First-principles data

At the DFT (r2SCAN) level, MgO (Fm-3m) (in tension along [100], other stresses relaxed) (remark: past the first instability in r2SCAN) shows a d(Mg–O) of the most stretched bond at tensile strain ε = 10% of 2.307 Å.